Computed values

With PBEsol+D3, we obtain for zincite (ZnO) a calculated VBM–CBM gap of 0.94 eV. Measurements on it find a band gap of 3.37 eV (wurtzite, bulk).

Calculations on MoSbF$_{6}$ (R$\bar{3}$, rhombohedral) with PBEsol+SOC yield a net magnetization of 0.37 μ_B/atom.

With PBEsol, we obtain for KRbMg2Bi2 (P4mm, tetragonal) (remark: without LO-TO splitting) a highest Γ-point phonon frequency of 246 cm⁻¹.

Calculations on NbZr$_{2}$HfN$_{4}$ (P3m1, trigonal) with N12 yield a mean atomic volume of 11.2 Å³ per atom.

Calculations on BiCuRb$_{2}$ (Cmcm, orthorhombic) with r2SCAN yield a crystallographic density D$_{x}$ of 4.829 g/cm³, an average distance from each atom to its closest neighbor of 3.091 Å, an a of 11.28 Å, a length of lattice vector b of 7.939 Å, a lattice constant c of 6.812 Å and a mean bond length between the Cu site and its 2 nearest neighbours of 2.573 Å.

Calculations on Cd$_{4}$PbSe$_{5}$ (Imm2, orthorhombic) with PBEsol yield a calculated E$_{g}$ (direct) of 1.422 eV.

With r2SCAN, we obtain for GaTaO4 (Cmmm) (+2% uniaxial strain along [100]) a lowest q = 0 optical phonon frequency ν$_{opt}$ (minus sign if imaginary) of 106.6 cm⁻¹, an orientation-averaged phonon thermal conductivity at 300 K of 17.33 W/m-K and a κ$_{l}$,avg (300 K, no isotope scattering) of 17.37 W/m-K.

Calculations on AuNb$_{2}$C (R$\bar{3}$m, rhombohedral) (+0.5% biaxial strain in the (10-10) plane) with r2SCAN yield a calculated VBM–CBM gap of 0.00 eV.